First-principles data

Calculations on TaGa$_{2}$Al(100) (space group I$\bar{4}$m2) (slab thickness = 3.8 Å) with PBEsol yield a density of states within about 0.2 eV of the Fermi level of 0.630 states/eV per atom.
Calculations on titanium monosilicide(010) (space group Cmmm) (slab thickness = 4.1 Å) with WC yield a density of states within about 0.2 eV of the Fermi level of 0.513 states/eV per atom.
With PBEsol, we obtain for CrTiHfN$_{3}$(010) (space group Imm2) (slab thickness = 4.3 Å) a density of states within about 0.2 eV of the Fermi level of 0.417 states/eV per atom, a spin polarisation near the Fermi level of 1.49 % and a largest spin moment on one atom of 2.424 μB.
Calculations on the (11-20) surface of MoRu (space group P-6m2) (9.6 Å film) with revPBE yield a density of states within about 0.2 eV of the Fermi level of 1.024 states/eV per atom.
Calculations on ruthenium metal with PBEsol yield a density of states within about 0.2 eV of the Fermi level of 0.770 states/eV per atom.
Calculations on TiVSi$_{4}$ (space group Amm2) with rVV10 yield a density of states within about 0.2 eV of the Fermi level of 0.501 states/eV per atom.
With PBE, we obtain for the (100) surface of PdNi (space group Pmmn) (6.7 Å film) a density of states within about 0.2 eV of the Fermi level of 1.831 states/eV per atom, a spin polarisation near the Fermi level of -75.81 % and a largest spin moment on one atom of 0.922 μB.
With PBEsol, we obtain for CoAl$_{3}$(111) (space group Pm$\bar{3}$m) (slab thickness = 13.0 Å) a density of states within about 0.2 eV of the Fermi level of 0.453 states/eV per atom.
With rev-vdW-DF2, we obtain for the (001) surface of Ta2NbSi6 (space group C222) (13.2 Å film) a density of states within about 0.2 eV of the Fermi level of 0.676 states/eV per atom.
With r²SCAN, we obtain for Fe$_{2}$CoNi(110) (space group P4/mmm) (slab thickness = 8.1 Å) (remark: doubtful: the cells may differ in a second way, such as a distortion that only some of them made, so their differences needn't come from the stated change) a density of states within about 0.2 eV of the Fermi level of 0.529 states/eV per atom, a spin polarisation near the Fermi level of -54.46 % and a largest spin moment on one atom of 3.054 μB.
With PBEsol, we obtain for cadmium germanium nitride (space group P3m1) a density of states within about 0.2 eV of the Fermi level of 0.114 states/eV per atom, a shear modulus (Hill average) of 48.67 GPa, a Young's modulus (Hill average) of 129.7 GPa, an elastic constant C11 of 174.1 GPa, an elastic constant C12 of 91.39 GPa and an elastic constant C13 of 87.48 GPa.
Calculations on NbW (space group Cmme) with PBEsol yield a density of states within about 0.2 eV of the Fermi level of 0.643 states/eV per atom.
With PBE, we obtain for TaNb$_{5}$P$_{6}$(010) (space group Imm2) (slab thickness = 10.0 Å) a density of states within about 0.2 eV of the Fermi level of 0.533 states/eV per atom.
With PBEsol+D3, we obtain for a (111)-oriented film of MgAg$_{3}$ (approximately 9 Å thick, with Cd on the outermost Ag sites) (remark: doubtful) a density of states within about 0.2 eV of the Fermi level of 0.389 states/eV per atom.
With r²SCAN, we obtain for TiNiSi$_{2}$(100) (space group Pmn2$_{1}$) (slab thickness = 9.5 Å) a density of states within about 0.2 eV of the Fermi level of 0.440 states/eV per atom.
Calculations on ZrTiSi$_{2}$ (space group Pmn2$_{1}$) with AM05 yield a density of states within about 0.2 eV of the Fermi level of 0.295 states/eV per atom.